Simulation summary

| Crystal | Symmetry | Theory | Atomic volume [Å^3/atom] |
|---|---|---|---|
| Y<sub>5</sub>Co<sub>15</sub>C<sub>4</sub> | P4/mmm, #123 | PBE | 12 |